DFT results

Within optB86b-vdW on r2SCAN geometries, Os on N's site in NbN (P-6m2) (remark: not checked against measurements; may not be converged with the cell's size) is found to have an E_sol(Os) vs. bulk Os and N2 of 10.90 eV. A Cd substitutional on Zr in monoclinic ZrO2 (P21/c) (charge -1, spin 1/2, about C1 symmetry, nucleus: Zr with 7 O at 2.10 to 2.17 Å, 2.1 Å from the atom with the most spin) was studied in HSE06 hybrid DFT (remark: this charge is never the stable one; the isotropic part lacks core polarization), where its anisotropic component (A∥ − A_iso)/2 of the ⁹¹Zr hyperfine tensor equals -0.43 MHz. Within PBEsol (partly with r2SCAN force constants) + T-matrix and Boltzmann transport, a Pt substitutional on Al in sapphire (Al2O3) (charge state -3, off-center Pt, phonon-carrier scattering neglected, directionally averaged) (remark: the same calculation in r2SCAN missed its lab check on dopants that give free carriers; the defect's scattering is probably a little low; may not be converged in the phonon mesh) is found to have a defect concentration for a 10% reduction in lattice thermal conductivity at 300 K of 6.8e+18 per cm³ and a defect concentration for a 50% reduction in lattice thermal conductivity at 300 K of 1.1e+20 per cm³. The recoil ejection of MoF3S from the surface of monolayer of MoS2, then modified (added F: 2.9 per nm²) (kick along the outward normal to the group MoF3S as a whole, which has 1 Mo-S bond to the surface and whose Mo lies 1.57 Å below the highest atom, 1.40 nm² cell at 0 K, one trajectory after a recoil of 2.295 eV) was studied in r2SCAN molecular dynamics, where its upward displacement of the MoF3S after 37.46 fs equals 0.540 Å, its upward displacement of the MoF3S after 83.23 fs equals 1.03 Å and its upward displacement of the MoF3S after 158.42 fs equals 1.51 Å. Within HISS, interstitial chlorine near the interface of SiO2 on Si3N4 (2.5 Å inside a-SiO2 from interface 2, coordinated by 1 N (q = +1) or 1 Si (q = -1), EF = EV of a-Si3N4, Cl2 molecule reference) (remark: one site in one model; its depth differs with its charge; not checked against measurements) is found to have a formation energy of the defect with charge q = +1 of 1.46 eV. Within r2SCAN meta-GGA, NbAl3 (I4/mmm) (D0_22, constant P = −2 GPa, tension ∥ [100], other stress components relaxed, stress and strain relative to the hydrostatic reference) (remark: past the first instability in r2SCAN) is found to have a minimum acoustic wave modulus ρv_min² (15% strain in tension) of 16.0 GPa. Within PBEsol on HSE06 geometries, Mn on Hf's site in HfZrO4 (Pc) (polar orthorhombic phase, Hf and Zr in alternate (001) planes, charge +1, spin 2, about C1 symmetry, nucleus: O with 2 Hf at 2.01 to 2.23 Å and 1 Zr at 2.16 Å, 4.01 Å from the atom with the most spin) (remark: a state with opposed spins is lower; the ground state is unsure) is found to have a ¹⁷O isotropic hyperfine coupling constant of -1.71 MHz, an anisotropic ¹⁷O hyperfine coupling constant b (A∥ = a + 2b) of -3.35 MHz, an oxygen-17 quadrupole coupling constant (QCC) of 1.55 MHz and a Voronoi spin population of the atom of 0.082 electrons. a shorted capacitor of wurtzite Al0.86B0.14N (0001) between Al(111) electrodes (8 cation planes thick, ordered alloy with zigzag chains of the rarer cation, fcc Al strained to fit the film, abrupt single-domain model) was studied in RPBE on r2SCAN+rVV10 geometries (remark: the same calculation in r2SCAN+rVV10 missed its lab check; the electrode is strained by up to 5.2%; an electrode reconstructed; includes any change in the interface's bonding), where its n-type SBH difference between polarization states (away from minus toward the electrode) equals -0.03 eV. a Ga vacancy near the interface of pseudomorphic Al0.5Ga0.5N on GaN(0001) (1.6 Å into the GaN from interface 2, the N face, (000-1), of GaN against Al0.5Ga0.5N, at a site bonded to 4 N) was studied in HSE06 hybrid DFT (remark: one site in one model; the defect moves or rebonds away from this site; not converged with the cell's size; this method missed its lab check), where its (+4/+3) charge transition level above the VBM of GaN equals 0.04 eV, its trap level (+4/+3) below EC of GaN equals 3.17 eV, its (+4/+3) charge transition level above the VBM of Al0.5Ga0.5N equals 0.35 eV, its trap level (+4/+3) below EC of Al0.5Ga0.5N equals 3.80 eV, its (+3/0) charge transition level above the VBM of GaN equals 0.84 eV and its trap level (+3/0) below EC of GaN equals 2.37 eV. Within r2SCAN on HSE06 geometries, an Al substitutional on Ge paired with a F substitutional on O in α-quartz GeO2 (charge +1, spin 1/2, about C1 symmetry, nucleus: O with 1 Al at 1.69 Å and 1 Ge at 1.73 Å, 2.76 Å from the atom with the most spin) (remark: HSE06, which gave the structure, may spread the hole too far) is found to have an oxygen-17 quadrupole coupling constant (QCC) of -4.80 MHz and a Voronoi spin population of the atom of 0.132 electrons. Ir(CH2CHCHCH2)Cp adsorbed on Ir(111) precovered with 5.6 NH per nm² (supercell area of 1.61 nm²) was studied in r2SCAN+rVV10//rev-vdW-DF2 (remark: the same calculation in rev-vdW-DF2 missed its lab check on clean surfaces; the layer has a lower arrangement that the search missed; the search may have missed a lower arrangement of the layer; it binds differently on the clean surface), where its adsorption energy difference from the bare surface (positive if weaker) equals 0.26 eV. wurtzite AlN with 8.33% Y on the cation sublattice ((0001)-oriented film at 0% epitaxial strain, biaxial, one Al44Y4N48 special quasirandom structure, uniform switching through the hexagonal layered (h-BN-type) phase) was studied in HSE06 on r2SCAN+rVV10 geometries (remark: not checked against measurements), where its polarization reversal barrier equals 401.5 meV per formula unit. Ta diffusion along the (11-22)[1-100] symmetric tilt grain boundary in hcp Ru was studied in r2SCAN meta-GGA (remark: this method missed its lab check), where its ΔE_sub of Ta relative to the most stable Ta state there equals 0.00 eV and its energy of the Ta–vacancy complex on Ru sites above the most stable Ta configuration there equals 2.13 eV. Within HISS, an O vacancy with added N near the interface of amorphous SiO2 on amorphous InGaZnO4 (6.3 Å into the amorphous InGaZnO4 from interface 2) (remark: one site in one model; an unsure charge correction; a lower structure may be missing; includes a wider rearrangement of the stack; its depth differs with its charge; not checked against measurements) is found to have a ΔE of the passivation reaction with N2 molecules as reference, EF = midgap of a-InGaZnO4 (ΔE < 0 exothermic) of 0.72 eV and an E_reaction (passivation by NH3, −3/2 H2) at EF = E_midgap of a-InGaZnO4, negative for exothermic of 1.94 eV. Within DD-r2SCAN + one-dimensional multiphonon theory with HSE06 coupling, Hg on Ti's site in rutile TiO2 (P42/mnm) (net spin 1 μB at charge +1 and 0 μB at charge 0) (remark: one charge is never the lowest (negative U); depends on the cell's size; other routes probably dominate; such values missed their lab check badly, and real capture can be far faster) is found to have a σn (direct multiphonon, 300 K, q = +1) of 3.2e-21 cm². the surface reaction Si3H8* → SiH3SiH2SiH2* + H* on silicon-terminated tetragonal WSi2(112) precovered with 4.0 N(CH3)2/nm² (supercell area of 1.24 nm²) was studied in r2SCAN+rVV10//rev-vdW-DF2 (remark: not checked against measurements), where its ΔE of reaction with adsorbates at infinite separation equals -0.73 eV. An O atom (bonded to 3 Ga; 2.66 Å from the defect) at an O vacancy holding one H (charge -1; as H on metal; the missing O was bonded to 1 In and 2 Ga; nearest metals Ga at 1.4 Å, Ga at 1.6 Å, In at 2.4 Å, Ga at 2.8 Å and Ga at 3.4 Å) in amorphous In-Ga oxide (In:Ga = 1:5) was studied in r2SCAN meta-GGA (remark: such values missed their lab check; a learned potential made the glass; metals trap two of the electrons, and in HSE06 such forms are almost never as stable as charge +1), where its NQCC C_Q for ¹⁷O equals 5.56 MHz and its asymmetry parameter of the nuclear quadrupole interaction equals 0.67. Within r2SCAN meta-GGA, an O atom (bonded to 4 In; 3.42 Å from the defect) at an O vacancy (charge +2; the missing O was bonded to 3 In; nearest metals In at 2.0 Å, In at 2.1 Å, In at 2.2 Å, In at 3.4 Å and In at 3.6 Å) in a-In2O3 (remark: not checked against measurements; a learned potential made the glass; without the cell's charged background, about 0.2 eV higher per unit of positive charge; with the core hole its sign may differ) is found to have an initial-state ΔBE(O 1s) vs. the O mean in the defect-free film of 0.32 eV and an initial-state oxygen 1s core-electron binding energy minus that of the same atom without the defect of 0.17 eV. Within DD-PBE0, interstitial H in amorphous Sn-Zn oxide (Sn:Zn = 1:2) (154-atom sample no. 3, Fermi level at the conduction band minimum, against ½H2) (remark: a learned potential made the glass; not checked against measurements) is found to have a defect formation energy at the lowest-energy site, q = +1 of -0.64 eV and a formation energy at the most stable site in charge state -1 (hydride only at charge -1) of 0.18 eV. Ge on Ga's site next to Mn on Ga's site in wurtzite GaN (P63mc) (charge +1, spin 2, about C1 symmetry, nucleus: Ga with 4 N at 1.93 to 1.95 Å, 3.21 Å from the atom with the most spin) was studied in HSE06 hybrid DFT, where its ⁶⁹Ga nuclear quadrupole coupling eQV_zz/h equals 2.84 MHz, its nuclear quadrupole coupling asymmetry η equals 0.21, its Voronoi spin population of the atom equals 0.012 electrons, its site-projected net spin of s character (PAW sphere) equals 0.003 electrons, its Np↑ − Np↓ in the atom's PAW sphere equals 0.005 electrons and its Nd↑ − Nd↓ in the atom's PAW sphere equals 0.003 electrons. An O atom (neighbours Ga at 1.85 Å (which has 4 O), Zn at 1.92 Å (4 O), Zn at 1.94 Å (4 O)) in amorphous gallium zinc oxide with an atomic Ga:Zn ratio of 1:2 (pristine, quenched model 1, 1 eV broadening, energies calibrated against the measured ZnO peak) was studied in r2SCAN with a full core hole (remark: such values missed their lab check; a learned potential made the glass), where its E_peak (O K-edge XAS, peak 5 of 5) equals 546.0 eV. Within LAK with a full core hole on r2SCAN geometries, an O atom (neighbours In at 2.17 Å (which has 6 O), In at 2.19 Å (6 O), In at 2.35 Å (6 O), In at 2.40 Å (5 O); 3.86 Å from the defect) at an O vacancy (charge 0; the missing O was bonded to 4 In; nearest metals In at 1.8 Å, In at 2.0 Å, In at 2.4 Å, In at 2.7 Å and In at 3.6 Å) in amorphous 4:1:1 indium-gallium-zinc oxide (remark: such values missed their lab check; a learned potential made the glass; it may ionize in a larger cell) is found to have a change in oxygen K-edge X-ray absorption onset energy from that of the same atom without the defect of 0.03 eV and an O K-edge absorption centroid shift relative to the same atom without the defect of -0.27 eV. Within r2SCAN+rVV10 + harmonic transition-state theory on rescaled r2SCAN geometries and vibrations, Br migration by the interstitial mechanism in Ru2Al3 (I4/mmm) (in the fastest direction, within the (001) plane, under 1 bar each of HBr and H2, as if the solution stayed dilute and no compound formed) (remark: not checked against measurements; the small cell strains the interstitial, raising its energy; the small cell strains the saddle, raising its energy; reaching this path from the most stable site may cost more) is found to have a log10 permeability in atoms/(m·s) at 100 °C of -103.3, a log10 permeability in atoms/(m·s) at 400 °C of -49.8 and a log10 permeability in atoms/(m·s) at 800 °C of -24.9. C2H4 adsorbed at aminated monoclinic HfO2(001) (bridging NH2: 3.8 nm⁻², bridging OH: 3.8 nm⁻²) (undissociated, 0.95 molecules/nm²) was studied in HSE06-D3//r2SCAN+rVV10 (remark: not checked against measurements; the surface is metastable, as it has a lower form), where its adsorption energy, negative when adsorption is favourable equals -0.41 eV.